Relaxed structures from a DFT study of the reaction O-H* + B(OiPr)3 → O-B(OiPr)2* + iPrOH (first ligand exchange) on hydroxylated α-Al2O3(0001), with 15.3 bridging OH per nm²

They can include metastable forms, forms that only their symmetry keeps from distorting, and reference structures, such as a clean host or a free molecule. Many lattices were held, and may come from another functional. Learned potentials proposed many of the starting structures, and made any amorphous part.

A free molecule (1 B, 9 C, 21 H and 3 O atoms), relaxed in r2SCAN+rVV10:
34
pbc="F F F"
B 0.005 -0.18 -0.265
C -1.045 2.778 -0.589
C -1.177 1.566 -1.492
C -2.471 1.567 -2.278
O -1.17 0.369 -0.692
H -1.876 2.81 0.122
H -1.059 3.699 -1.178
H -0.106 2.741 -0.033
H -0.322 1.529 -2.177
H -2.529 2.45 -2.919
H -2.544 0.677 -2.905
H -3.326 1.578 -1.595
C 2.726 0.373 1.235
C 2.437 -0.169 -0.152
C 3.507 0.201 -1.158
O 1.195 0.381 -0.629
H 1.933 0.09 1.93
H 3.672 -0.022 1.614
H 2.796 1.464 1.204
H 2.336 -1.26 -0.101
H 4.474 -0.207 -0.856
H 3.259 -0.189 -2.147
H 3.597 1.289 -1.229
C -0.963 -3.352 1.235
C -1.246 -1.894 0.943
C -1.766 -1.145 2.155
O -0.006 -1.302 0.515
H -0.225 -3.44 2.037
H -1.877 -3.864 1.548
H -0.57 -3.854 0.349
H -1.971 -1.809 0.124
H -1.035 -1.194 2.968
H -1.95 -0.097 1.909
H -2.703 -1.585 2.507

A slab (49 Al, 1 B, 9 C, 42 H and 87 O atoms), relaxed in r2SCAN+rVV10 with the first 35 atoms held:
188
Lattice="12.5758 0 0 -6.2879 10.891 0 0 0 25" pbc="T T F"
Al 0.001 0 6
Al 8.085 1.556 6
Al 3.594 3.112 6
Al -0.897 4.668 6
Al 7.187 6.224 6
Al 2.696 7.78 6
Al -1.796 9.335 6
O 11.002 0.59 6.137
O 1.299 1.069 6.137
O 3.871 1.453 6.137
O 6.511 2.146 6.137
O 9.383 2.625 6.137
O -0.621 3.009 6.137
O 2.019 3.702 6.137
O 4.892 4.181 6.137
O 7.464 4.565 6.137
O -2.472 5.258 6.137
O 0.401 5.737 6.137
O 2.972 6.121 6.137
O 5.612 6.814 6.137
O -4.091 7.293 6.137
O -1.519 7.677 6.137
O 1.121 8.369 6.137
O 3.994 8.848 6.137
O 6.565 9.233 6.137
O -3.37 9.925 6.137
O -0.498 10.404 6.137
O 2.074 10.788 6.137
Al 5.39 1.038 7.002
Al 0.899 2.594 7.002
Al 8.984 4.149 7.002
Al 4.492 5.705 7.002
Al 0.001 7.261 7.002
Al -4.49 8.817 7.002
Al 3.594 10.373 7.002
Al 2.695 0.519 7.279
Al 10.78 2.075 7.278
Al 6.289 3.631 7.278
Al 1.797 5.188 7.279
Al -2.695 6.742 7.278
Al 5.391 8.299 7.281
Al 0.899 9.855 7.278
O 4.278 0.066 8.278
O 6.788 0.559 8.276
O 9.6 0.931 8.277
O -0.215 1.623 8.279
O 2.296 2.116 8.274
O 5.108 2.488 8.275
O 7.869 3.177 8.278
O 10.381 3.67 8.273
O 0.616 4.046 8.277
O 3.376 4.737 8.28
O 5.887 5.226 8.274
O 8.699 5.599 8.274
O -1.112 6.29 8.279
O 1.399 6.784 8.279
O 4.204 7.152 8.284
O 6.97 7.847 8.277
O -3.092 8.338 8.275
O -0.28 8.711 8.278
O 2.477 9.402 8.28
O 4.992 9.895 8.277
O -4.773 10.267 8.277
Al 8.088 1.554 9.149
Al 3.595 3.111 9.14
Al -0.897 4.665 9.145
Al 7.185 6.221 9.148
Al -1.795 9.334 9.147
Al 0.005 0 9.153
Al 2.693 7.781 9.152
Al 5.39 1.037 9.606
Al 0.899 2.594 9.609
Al 8.979 4.149 9.604
Al 4.484 5.707 9.611
Al -0.001 7.262 9.608
Al -4.492 8.82 9.607
Al 3.595 10.373 9.606
O 3.865 1.673 10.45
O 8.363 0.124 10.457
O 11.188 0.477 10.468
O 1.113 0.964 10.463
O 6.698 2.032 10.464
O 9.198 2.521 10.461
O -0.622 3.236 10.453
O 2.205 3.596 10.463
O 4.705 4.074 10.458
O 7.462 4.787 10.455
O -2.287 5.144 10.452
O 0.218 5.643 10.471
O 2.952 6.335 10.485
O 5.8 6.7 10.458
O 8.297 7.186 10.454
O -1.519 7.904 10.458
O 1.305 8.248 10.478
O 3.812 8.738 10.451
O 6.569 9.46 10.462
O -3.184 9.814 10.463
O -0.678 10.298 10.462
Al 2.697 0.517 11.401
Al 10.784 2.075 11.379
Al 6.293 3.627 11.385
Al 1.787 5.172 11.406
Al -2.702 6.74 11.37
Al 5.404 8.3 11.389
Al 0.907 9.851 11.38
Al 12.559 0.024 11.725
Al 8.065 1.576 11.716
Al 3.583 3.113 11.691
Al -0.924 4.69 11.705
Al 7.162 6.243 11.715
Al 2.703 7.797 11.717
Al -1.816 9.354 11.709
O 5.118 2.648 12.544
O 4.254 7.321 12.521
O 6.949 0.436 12.614
O 9.607 1.103 12.568
O -0.418 1.552 12.622
O 2.443 2.012 12.579
H 0.34 2.165 12.644
O 7.667 3.096 12.625
O -2.036 3.553 12.607
H 8.421 3.712 12.642
O 0.613 4.25 12.572
O 3.197 4.643 12.628
O 6.045 5.104 12.6
H 3.938 5.28 12.618
O 8.703 5.759 12.551
O -1.353 6.21 12.601
O 6.783 7.769 12.62
O -2.949 8.225 12.594
H 7.548 8.371 12.64
O -0.279 8.878 12.591
O 2.288 9.331 12.591
O 5.148 9.781 12.609
H 3.045 9.944 12.615
O -4.766 10.446 12.578
O -2.215 10.869 12.62
H 4.807 0.616 12.652
O 1.646 6.69 12.734
H -0.631 6.854 12.666
H 7.376 0.156 13.429
H -1.592 3.254 13.407
H 6.454 4.792 13.412
H -2.563 7.941 13.427
H 5.546 9.457 13.422
H 9.768 1.407 13.463
H 2.731 1.865 13.487
H 5.218 2.861 13.474
H 0.642 4.647 13.456
H 8.889 6.016 13.455
H 4.278 7.488 13.467
H -0.19 9.287 13.454
H -4.593 10.738 13.474
B 1.666 6.665 14.088
H 3.128 3.963 14.242
O 0.636 5.97 14.688
O 2.704 7.257 14.784
O 3.135 3.34 15.009
H 5.151 5.152 15.018
H 2.501 9.905 15.073
H 0.933 9.171 15.446
H 0.618 3.489 15.537
H 5.793 3.548 15.479
H -1.051 4.12 15.452
H 4.643 8.739 15.744
C 5.177 4.395 15.808
C 1.955 9.315 15.813
C -0.11 4.151 16.012
C 0.407 5.578 16.044
C 2.649 7.98 16.016
C 3.766 3.934 16.136
H -1.516 6.52 16.073
H 3.19 4.821 16.452
C 4.081 8.157 16.482
H 1.353 5.6 16.599
H 4.571 7.188 16.601
H 5.659 4.837 16.686
C -0.596 6.533 16.664
H -0.216 7.557 16.686
H 2.101 7.398 16.768
H 1.905 9.863 16.758
H 4.278 2.01 16.94
H -0.303 3.792 17.027
C 3.73 2.906 17.248
H 4.115 8.688 17.436
H 2.699 2.616 17.464
H -0.833 6.232 17.689
H 4.184 3.298 18.161

A slab (49 Al, 1 B, 9 C, 42 H and 87 O atoms), relaxed in r2SCAN+rVV10 with the first 35 atoms held:
188
Lattice="12.5758 0 0 -6.2879 10.891 0 0 0 25" pbc="T T F"
Al 0.001 0 6
Al 8.085 1.556 6
Al 3.594 3.112 6
Al -0.897 4.668 6
Al 7.187 6.224 6
Al 2.696 7.78 6
Al -1.796 9.335 6
O 11.002 0.59 6.137
O 1.299 1.069 6.137
O 3.871 1.453 6.137
O 6.511 2.146 6.137
O 9.383 2.625 6.137
O -0.621 3.009 6.137
O 2.019 3.702 6.137
O 4.892 4.181 6.137
O 7.464 4.565 6.137
O -2.472 5.258 6.137
O 0.401 5.737 6.137
O 2.972 6.121 6.137
O 5.612 6.814 6.137
O -4.091 7.293 6.137
O -1.519 7.677 6.137
O 1.121 8.369 6.137
O 3.994 8.848 6.137
O 6.565 9.233 6.137
O -3.37 9.925 6.137
O -0.498 10.404 6.137
O 2.074 10.788 6.137
Al 5.39 1.038 7.002
Al 0.899 2.594 7.002
Al 8.984 4.149 7.002
Al 4.492 5.705 7.002
Al 0.001 7.261 7.002
Al -4.49 8.817 7.002
Al 3.594 10.373 7.002
Al 2.696 0.517 7.28
Al 10.78 2.073 7.279
Al 6.291 3.631 7.277
Al 1.796 5.19 7.278
Al -2.695 6.743 7.277
Al 5.39 8.299 7.281
Al 0.899 9.854 7.278
O 4.276 0.067 8.282
O 6.787 0.559 8.275
O 9.602 0.931 8.275
O -0.211 1.624 8.281
O 2.297 2.12 8.282
O 5.109 2.49 8.278
O 7.871 3.176 8.277
O 10.382 3.669 8.271
O 0.621 4.046 8.284
O 3.377 4.734 8.282
O 5.887 5.223 8.278
O 8.699 5.598 8.273
O -1.114 6.289 8.273
O 1.399 6.782 8.274
O 4.203 7.15 8.281
O 6.969 7.846 8.277
O -3.096 8.34 8.273
O -0.284 8.712 8.276
O 2.479 9.402 8.275
O 4.993 9.895 8.275
O -4.773 10.27 8.279
Al 3.599 3.113 9.137
Al -0.903 4.668 9.141
Al 7.188 6.222 9.147
Al 0.002 -0.001 9.153
Al 8.091 1.55 9.151
Al 2.69 7.785 9.155
Al -1.799 9.332 9.156
Al 5.399 1.028 9.607
Al 0.902 2.599 9.613
Al 8.98 4.144 9.603
Al 4.488 5.712 9.604
Al -0.008 7.274 9.604
Al -4.493 8.817 9.608
Al 3.593 10.368 9.61
O -1.535 7.896 10.442
O 3.815 8.731 10.445
O 8.361 0.126 10.45
O 11.192 0.475 10.466
O 1.12 0.971 10.47
O 3.869 1.674 10.451
O 6.701 2.037 10.456
O 9.201 2.518 10.462
O -0.621 3.233 10.455
O 2.215 3.605 10.495
O 4.7 4.08 10.479
O 7.464 4.788 10.454
O -2.289 5.136 10.451
O 0.204 5.643 10.455
O 2.956 6.325 10.473
O 5.802 6.698 10.457
O 8.3 7.184 10.454
O 1.311 8.242 10.46
O 6.568 9.46 10.462
O -3.186 9.808 10.468
O -0.685 10.29 10.468
Al 2.7 0.505 11.38
Al 10.783 2.067 11.384
Al 6.31 3.63 11.376
Al 1.75 5.228 11.366
Al -2.692 6.736 11.368
Al 5.396 8.295 11.396
Al 0.906 9.849 11.397
Al 12.557 0.015 11.726
Al 8.07 1.571 11.721
Al 3.601 3.087 11.684
Al -0.924 4.669 11.705
Al 7.167 6.249 11.713
Al 2.692 7.788 11.73
Al -1.803 9.34 11.735
O 5.135 2.655 12.543
O 0.641 4.241 12.541
O 4.259 7.302 12.519
O 6.93 0.462 12.587
H 4.857 0.559 12.633
O 9.613 1.097 12.561
O -0.416 1.543 12.625
O 2.482 2.026 12.641
H 0.338 2.158 12.647
O 7.669 3.101 12.62
O -2.038 3.545 12.604
H 8.422 3.719 12.647
O 3.285 4.682 12.643
O 6.04 5.111 12.597
H 4.014 5.36 12.606
O 8.704 5.76 12.555
O -1.34 6.187 12.582
O 6.788 7.771 12.617
O -2.933 8.21 12.61
H 7.55 8.377 12.634
O -0.264 8.933 12.56
O 2.291 9.337 12.559
O 5.144 9.776 12.607
H 3.042 9.952 12.604
O -4.758 10.451 12.567
O -2.222 10.882 12.613
O 1.679 6.66 12.739
H -0.573 6.767 12.696
H 7.227 0.126 13.437
H 2.932 1.664 13.412
H -1.65 3.265 13.438
H 6.427 4.827 13.431
H -2.537 7.93 13.441
H -0.005 8.511 13.392
H 5.503 9.451 13.437
H 9.768 1.347 13.472
H 5.373 2.806 13.457
H 0.786 4.479 13.469
H 8.854 6.049 13.456
H 4.175 7.499 13.467
H -4.6 10.697 13.479
H 2.764 4.818 13.573
B 1.708 6.701 14.192
O 1.953 5.205 14.629
O 0.421 7.193 14.667
O 2.851 7.446 14.734
H 3.081 10.173 14.891
H -1.99 5.962 14.963
H 4.15 3.627 15.088
H 1.385 9.688 15.059
H -0.689 4.805 15.196
H 4.551 5.361 15.157
C -1.196 5.659 15.649
C 2.356 9.698 15.558
C 4.046 4.545 15.678
H -1.647 8.413 15.69
H 1.832 2.849 15.795
H 4.912 8.634 15.803
C 2.572 4.868 15.883
C -0.221 6.809 15.873
C 2.791 8.275 15.883
C -0.937 8.029 16.431
C 1.826 3.694 16.491
H 2.501 5.738 16.544
C 4.172 8.263 16.521
H 2.28 10.284 16.48
H 4.537 4.382 16.641
H -1.637 5.343 16.6
H 0.529 6.478 16.607
H 2.07 7.862 16.605
H 0.787 3.952 16.703
H -0.228 8.828 16.66
H 4.465 7.251 16.812
H -1.491 7.78 17.34
H 2.302 3.377 17.423
H 4.203 8.905 17.406

A slab (49 Al, 1 B, 9 C, 42 H and 87 O atoms), relaxed in r2SCAN+rVV10 with the first 35 atoms held:
188
Lattice="12.5758 0 0 -6.2879 10.891 0 0 0 25" pbc="T T F"
Al 0.001 0 6
Al 8.085 1.556 6
Al 3.594 3.112 6
Al -0.897 4.668 6
Al 7.187 6.224 6
Al 2.696 7.78 6
Al -1.796 9.335 6
O 11.002 0.59 6.137
O 1.299 1.069 6.137
O 3.871 1.453 6.137
O 6.511 2.146 6.137
O 9.383 2.625 6.137
O -0.621 3.009 6.137
O 2.019 3.702 6.137
O 4.892 4.181 6.137
O 7.464 4.565 6.137
O -2.472 5.258 6.137
O 0.401 5.737 6.137
O 2.972 6.121 6.137
O 5.612 6.814 6.137
O -4.091 7.293 6.137
O -1.519 7.677 6.137
O 1.121 8.369 6.137
O 3.994 8.848 6.137
O 6.565 9.233 6.137
O -3.37 9.925 6.137
O -0.498 10.404 6.137
O 2.074 10.788 6.137
Al 5.39 1.038 7.002
Al 0.899 2.594 7.002
Al 8.984 4.149 7.002
Al 4.492 5.705 7.002
Al 0.001 7.261 7.002
Al -4.49 8.817 7.002
Al 3.594 10.373 7.002
Al 2.696 0.517 7.28
Al 10.78 2.073 7.279
Al 6.291 3.631 7.277
Al 1.796 5.19 7.277
Al -2.695 6.743 7.277
Al 5.39 8.3 7.281
Al 0.899 9.854 7.278
O 4.276 0.068 8.281
O 6.787 0.559 8.276
O 9.602 0.931 8.276
O -0.211 1.624 8.281
O 2.297 2.12 8.282
O 5.109 2.491 8.278
O 7.871 3.176 8.278
O 10.381 3.668 8.271
O 0.621 4.045 8.284
O 3.378 4.733 8.282
O 5.887 5.223 8.278
O 8.699 5.598 8.274
O -1.115 6.289 8.272
O 1.399 6.782 8.273
O 4.204 7.149 8.281
O 6.969 7.846 8.278
O -3.096 8.34 8.273
O -0.284 8.713 8.276
O 2.478 9.403 8.275
O 4.993 9.895 8.275
O -4.773 10.27 8.278
Al 3.6 3.113 9.136
Al -0.904 4.668 9.14
Al 7.188 6.222 9.148
Al 0.002 -0.001 9.153
Al 8.091 1.55 9.152
Al 2.69 7.785 9.154
Al -1.799 9.333 9.156
Al 5.399 1.028 9.607
Al 0.901 2.599 9.613
Al 8.98 4.144 9.603
Al 4.489 5.712 9.604
Al -0.008 7.276 9.602
Al -4.493 8.817 9.608
Al 3.593 10.367 9.61
O -1.535 7.897 10.442
O 3.816 8.73 10.444
O 8.36 0.125 10.451
O 11.192 0.474 10.466
O 1.12 0.971 10.47
O 3.87 1.674 10.452
O 6.699 2.037 10.458
O 9.201 2.518 10.463
O -0.622 3.232 10.453
O 2.217 3.605 10.495
O 4.7 4.082 10.482
O 7.464 4.787 10.455
O -2.289 5.135 10.451
O 0.202 5.645 10.452
O 2.954 6.323 10.471
O 5.804 6.697 10.457
O 8.301 7.183 10.455
O 1.312 8.242 10.459
O 6.569 9.46 10.463
O -3.185 9.808 10.467
O -0.685 10.29 10.466
Al 2.7 0.505 11.379
Al 10.783 2.066 11.384
Al 6.31 3.629 11.379
Al 1.745 5.229 11.36
Al -2.69 6.736 11.369
Al 5.398 8.294 11.395
Al 0.905 9.847 11.397
Al 12.557 0.015 11.727
Al 8.069 1.569 11.723
Al 3.602 3.087 11.682
Al -0.924 4.669 11.705
Al 7.169 6.248 11.714
Al 2.692 7.787 11.728
Al -1.802 9.341 11.735
O 0.641 4.239 12.534
O 4.261 7.293 12.51
O 6.928 0.46 12.586
H 4.857 0.561 12.637
O 9.614 1.096 12.559
O -0.416 1.543 12.625
O 2.482 2.027 12.64
H 0.337 2.16 12.646
O 5.132 2.657 12.551
O 7.67 3.099 12.622
O -2.037 3.545 12.606
H 8.425 3.714 12.645
O 3.287 4.685 12.649
O 6.046 5.11 12.604
H 4.003 5.379 12.612
O 8.708 5.756 12.551
O -1.336 6.188 12.583
O 6.789 7.77 12.617
O -2.934 8.211 12.608
H 7.553 8.373 12.634
O -0.263 8.931 12.556
O 2.29 9.333 12.563
O 5.145 9.773 12.607
H 3.04 9.95 12.61
O -4.757 10.452 12.567
O -2.222 10.882 12.614
O 1.681 6.659 12.737
H -0.571 6.774 12.686
H 7.217 0.126 13.439
H 2.936 1.66 13.407
H -1.644 3.259 13.436
H 6.445 4.826 13.431
H -2.546 7.936 13.444
H 0.005 8.52 13.394
H 5.507 9.445 13.435
H 9.77 1.333 13.474
H 5.348 2.849 13.463
H 0.789 4.483 13.463
H 8.875 6.015 13.458
H 4.176 7.47 13.463
H -4.594 10.695 13.478
H 2.758 4.812 13.553
B 1.715 6.702 14.192
O 1.881 5.204 14.622
O 0.458 7.275 14.664
O 2.902 7.384 14.729
H 3.347 10.075 14.895
H 3.932 3.457 15.108
H -2.084 6.316 15.051
H 1.62 9.73 15.07
H -0.889 5.033 15.155
H 4.474 5.153 15.205
C 2.589 9.66 15.566
C 3.891 4.375 15.705
C -1.283 5.909 15.673
H -1.434 8.704 15.732
H 1.542 2.869 15.763
H 5.054 8.374 15.798
C 2.446 4.816 15.884
C -0.193 6.952 15.883
C 2.908 8.205 15.885
C 1.594 3.705 16.469
C 4.285 8.078 16.521
C -0.77 8.233 16.465
H 2.567 10.25 16.489
H -1.705 5.599 16.635
H 2.433 5.686 16.551
H 0.535 6.54 16.598
H 2.157 7.845 16.604
H 0.576 4.048 16.666
H 4.349 4.164 16.676
H 0.021 8.948 16.706
H 4.487 7.047 16.82
H 2.023 3.339 17.406
H -1.346 8.03 17.372
H 4.375 8.721 17.4

A slab (49 Al, 1 B, 9 C, 42 H and 87 O atoms), relaxed in r2SCAN+rVV10 with the first 35 atoms held:
188
Lattice="12.5758 0 0 -6.2879 10.891 0 0 0 25" pbc="T T F"
Al 0.001 0 6
Al 8.085 1.556 6
Al 3.594 3.112 6
Al -0.897 4.668 6
Al 7.187 6.224 6
Al 2.696 7.78 6
Al -1.796 9.335 6
O 11.002 0.59 6.137
O 1.299 1.069 6.137
O 3.871 1.453 6.137
O 6.511 2.146 6.137
O 9.383 2.625 6.137
O -0.621 3.009 6.137
O 2.019 3.702 6.137
O 4.892 4.181 6.137
O 7.464 4.565 6.137
O -2.472 5.258 6.137
O 0.401 5.737 6.137
O 2.972 6.121 6.137
O 5.612 6.814 6.137
O -4.091 7.293 6.137
O -1.519 7.677 6.137
O 1.121 8.369 6.137
O 3.994 8.848 6.137
O 6.565 9.233 6.137
O -3.37 9.925 6.137
O -0.498 10.404 6.137
O 2.074 10.788 6.137
Al 5.39 1.038 7.002
Al 0.899 2.594 7.002
Al 8.984 4.149 7.002
Al 4.492 5.705 7.002
Al 0.001 7.261 7.002
Al -4.49 8.817 7.002
Al 3.594 10.373 7.002
Al 2.697 0.516 7.275
Al 10.777 2.074 7.276
Al 6.291 3.633 7.279
Al 1.798 5.189 7.276
Al -2.695 6.743 7.278
Al 5.391 8.298 7.284
Al 0.9 9.856 7.279
O 4.28 0.069 8.277
O 6.79 0.563 8.277
O 9.601 0.934 8.276
O -0.215 1.62 8.28
O 2.298 2.109 8.265
O 5.112 2.49 8.273
O 7.871 3.179 8.278
O 10.382 3.669 8.272
O 0.615 4.044 8.278
O 3.371 4.736 8.289
O 5.885 5.226 8.278
O 8.699 5.6 8.274
O -1.111 6.291 8.272
O 1.402 6.785 8.283
O 4.198 7.148 8.296
O 6.969 7.848 8.274
O -3.092 8.342 8.27
O -0.276 8.713 8.28
O 2.476 9.404 8.282
O 4.99 9.894 8.275
O -4.773 10.268 8.274
Al 3.601 3.1 9.128
Al -0.905 4.668 9.139
Al 8.091 1.559 9.156
Al 7.184 6.225 9.152
Al 2.69 7.789 9.164
Al -1.796 9.337 9.153
Al 6.29 10.879 9.152
Al 5.406 1.036 9.608
Al 0.881 2.569 9.586
Al 8.976 4.153 9.606
Al 4.489 5.715 9.633
Al -0.001 7.281 9.603
Al -4.488 8.821 9.604
Al 3.594 10.381 9.612
O 2.206 3.543 10.433
O -2.284 5.15 10.449
O 8.299 7.191 10.448
O -1.528 7.902 10.436
O 3.818 8.74 10.448
O 8.36 0.133 10.455
O 11.196 0.487 10.464
O 1.122 0.965 10.458
O 3.885 1.676 10.453
O 6.698 2.047 10.468
O 9.204 2.526 10.464
O -0.611 3.247 10.461
O 4.696 4.08 10.473
O 7.464 4.794 10.456
O 0.217 5.65 10.45
O 2.931 6.323 10.525
O 5.807 6.71 10.459
O 1.32 8.238 10.495
O 6.575 9.467 10.455
O -3.178 9.817 10.46
O -0.678 10.295 10.459
Al 1.764 5.084 11.252
Al 2.711 0.514 11.374
Al 10.786 2.084 11.39
Al 6.306 3.648 11.406
Al -2.704 6.756 11.362
Al 5.42 8.314 11.402
Al 0.9 9.863 11.4
Al -0.004 0.038 11.722
Al 8.067 1.58 11.728
Al 3.618 3.115 11.688
Al -0.939 4.709 11.711
Al 7.167 6.254 11.725
Al 2.728 7.854 11.747
Al -1.795 9.354 11.728
O 8.721 5.776 12.547
O 4.276 7.39 12.523
O -0.253 8.879 12.529
O 6.917 0.463 12.587
H 4.864 0.58 12.646
O 9.617 1.109 12.561
O -0.407 1.568 12.62
O 2.482 2.013 12.617
O 5.124 2.678 12.585
O 7.678 3.102 12.628
O -2.037 3.569 12.608
O 0.607 4.345 12.573
O 3.105 4.627 12.604
O 6.07 5.118 12.608
O -1.334 6.24 12.587
H -0.63 6.907 12.618
O 6.805 7.788 12.617
O -2.946 8.237 12.585
H 7.575 8.384 12.634
O 2.285 9.379 12.587
O 5.168 9.81 12.6
H 3.025 10.01 12.635
O -4.748 10.465 12.563
O -2.205 10.887 12.616
H 0.347 2.18 12.655
H 8.43 3.719 12.651
O 1.843 6.767 13.025
H 2.59 6.104 13.056
H 7.205 0.149 13.449
H 2.938 1.652 13.386
H -1.636 3.291 13.436
H 2.615 4.276 13.359
H -2.576 7.948 13.424
H 5.529 9.471 13.424
H 9.778 1.33 13.479
H 5.268 3.002 13.476
H 0.704 4.731 13.469
H 6.451 4.86 13.45
H 8.905 6.018 13.456
H 4.325 7.398 13.485
H 0.017 8.701 13.453
H -4.599 10.73 13.471
B 1.659 6.905 14.566
O 0.588 7.847 14.815
O 1.302 5.519 14.948
H 3.967 9.809 14.967
O 2.963 7.28 15.073
H 2.87 3.279 15.205
H -1.299 6.055 15.207
H -2.192 7.591 15.211
H 2.216 9.855 15.152
H 3.825 4.783 15.347
C 3.148 9.635 15.672
H -0.988 9.712 15.739
C 3.094 4.142 15.846
C -1.484 6.969 15.77
H 0.465 3.255 15.971
C -0.189 7.735 16.007
C 1.815 4.92 16.133
H 5.287 7.911 16.071
C 3.156 8.189 16.147
C -0.47 9.139 16.516
H 3.265 10.317 16.521
C 0.735 4.021 16.707
H -1.96 6.725 16.725
H 3.532 3.76 16.773
H 0.391 7.186 16.763
C 4.477 7.826 16.804
H 0.456 9.66 16.768
H -0.162 4.595 16.948
H 2.057 5.71 16.86
H 2.35 8.065 16.889
H 4.459 6.795 17.168
H -1.108 9.111 17.404
H 1.082 3.516 17.612
H 4.699 8.491 17.643

A slab (49 Al, 1 B, 9 C, 42 H and 87 O atoms), relaxed in r2SCAN+rVV10 with the first 35 atoms held:
188
Lattice="12.5758 0 0 -6.2879 10.891 0 0 0 25" pbc="T T F"
Al 0.001 0 6
Al 8.085 1.556 6
Al 3.594 3.112 6
Al -0.897 4.668 6
Al 7.187 6.224 6
Al 2.696 7.78 6
Al -1.796 9.335 6
O 11.002 0.59 6.137
O 1.299 1.069 6.137
O 3.871 1.453 6.137
O 6.511 2.146 6.137
O 9.383 2.625 6.137
O -0.621 3.009 6.137
O 2.019 3.702 6.137
O 4.892 4.181 6.137
O 7.464 4.565 6.137
O -2.472 5.258 6.137
O 0.401 5.737 6.137
O 2.972 6.121 6.137
O 5.612 6.814 6.137
O -4.091 7.293 6.137
O -1.519 7.677 6.137
O 1.121 8.369 6.137
O 3.994 8.848 6.137
O 6.565 9.233 6.137
O -3.37 9.925 6.137
O -0.498 10.404 6.137
O 2.074 10.789 6.137
Al 5.391 1.038 7.002
Al 0.899 2.594 7.002
Al 8.984 4.149 7.002
Al 4.492 5.705 7.002
Al 0.001 7.261 7.002
Al -4.491 8.817 7.002
Al 3.594 10.373 7.002
Al 2.696 0.519 7.279
Al 10.78 2.075 7.278
Al 6.288 3.631 7.278
Al 1.797 5.187 7.278
Al -2.694 6.742 7.279
Al 5.391 8.298 7.278
Al 0.899 9.854 7.278
O 4.276 0.066 8.28
O 6.787 0.559 8.277
O 9.598 0.932 8.276
O -0.215 1.622 8.278
O 2.297 2.114 8.274
O 5.107 2.487 8.277
O 7.868 3.179 8.279
O 10.38 3.671 8.276
O 0.615 4.044 8.275
O 3.378 4.735 8.275
O 5.89 5.227 8.275
O 8.7 5.6 8.279
O -1.114 6.29 8.279
O 1.398 6.783 8.277
O 4.209 7.155 8.277
O 6.971 7.846 8.28
O -3.093 8.338 8.278
O -0.282 8.711 8.278
O 2.478 9.402 8.278
O 4.992 9.894 8.275
O -4.773 10.266 8.277
Al 8.085 1.555 9.148
Al 3.594 3.113 9.144
Al -0.896 4.666 9.149
Al 2.697 7.778 9.149
Al -6.285 10.889 9.146
Al 7.187 6.222 9.152
Al -1.794 9.334 9.152
Al 5.386 1.038 9.608
Al 0.898 2.593 9.605
Al 8.979 4.152 9.607
Al 4.49 5.705 9.605
Al -0.002 7.262 9.607
Al -4.49 8.817 9.608
Al 3.59 10.373 9.604
O 8.361 0.122 10.458
O 11.185 0.475 10.46
O 1.113 0.959 10.458
O 3.866 1.676 10.462
O 6.691 2.032 10.469
O 9.197 2.519 10.458
O -0.622 3.234 10.456
O 2.205 3.594 10.452
O 4.705 4.076 10.455
O 7.46 4.789 10.463
O -2.287 5.146 10.465
O 0.214 5.633 10.463
O 2.97 6.344 10.459
O 5.799 6.699 10.463
O 8.298 7.188 10.465
O -1.519 7.902 10.462
O 1.306 8.255 10.467
O 3.805 8.744 10.457
O 6.564 9.455 10.459
O -3.185 9.813 10.469
O -0.684 10.299 10.464
Al 2.696 0.516 11.396
Al 10.781 2.073 11.375
Al 6.283 3.628 11.392
Al 1.799 5.183 11.382
Al -2.692 6.743 11.384
Al 5.391 8.295 11.374
Al 0.901 9.852 11.383
Al 12.554 0.015 11.71
Al 8.066 1.576 11.712
Al 3.572 3.125 11.703
Al -0.919 4.689 11.717
Al 7.166 6.241 11.722
Al 2.673 7.794 11.715
Al -1.816 9.36 11.721
O 4.222 7.325 12.547
O 6.946 0.44 12.602
O 9.608 1.101 12.564
O -0.414 1.547 12.6
O 2.421 2.011 12.575
H 0.347 2.157 12.577
O 5.101 2.68 12.582
O 7.67 3.1 12.612
O -2.04 3.552 12.605
H 8.422 3.719 12.633
O 0.624 4.211 12.556
O 3.173 4.643 12.621
O 6.041 5.111 12.613
H 3.924 5.263 12.641
O 8.711 5.766 12.562
O -1.319 6.209 12.627
O 1.564 6.657 12.619
O 6.763 7.764 12.627
O -2.938 8.222 12.609
H 7.52 8.377 12.645
O -0.274 8.88 12.567
O 2.276 9.317 12.626
O 5.145 9.776 12.607
H 3.031 9.932 12.646
O -4.771 10.435 12.568
O -2.223 10.878 12.631
H 4.804 0.62 12.666
H -0.563 6.822 12.65
H 7.349 0.151 13.425
H -1.634 3.268 13.429
H 6.41 4.809 13.448
H 1.97 6.356 13.44
H 4.376 7.63 13.441
H -2.534 7.93 13.43
H 5.565 9.478 13.419
H 9.765 1.384 13.465
H 2.679 1.845 13.487
H 5.142 3.072 13.462
H 0.805 4.469 13.461
H 8.886 6.018 13.469
H -0.108 9.149 13.471
H -4.592 10.699 13.471
H 6.779 2.195 14.561
H 0.096 2.359 14.707
H 4.973 6.219 14.865
H 3.04 7.893 14.926
H 4.43 1.495 15.132
O 4.708 3.532 15.436
H 0.865 4.645 15.482
C 6.482 1.956 15.584
B 3.447 4.066 15.572
O 2.368 3.229 15.662
O 3.26 5.414 15.688
H 4.497 8.511 15.731
H 6.747 0.914 15.794
C 4.997 2.156 15.803
C 0.058 2.663 15.755
C 4.349 6.355 15.759
C 3.722 7.738 15.767
H -0.948 3.028 15.981
C 1.08 3.735 16.063
H 7.045 2.595 16.272
H 0.243 1.777 16.372
H 3.148 7.879 16.689
H 5.666 5.155 16.994
C 5.186 6.133 17.007
H 5.962 6.901 17.073
C 4.613 1.889 17.247
H 3.541 2.003 17.408
H 4.895 0.867 17.518
C 1.095 4.097 17.539
H 1.842 4.865 17.746
H 0.116 4.476 17.843
H 5.15 2.575 17.909
H 4.554 6.209 17.898
H 1.319 3.209 18.138
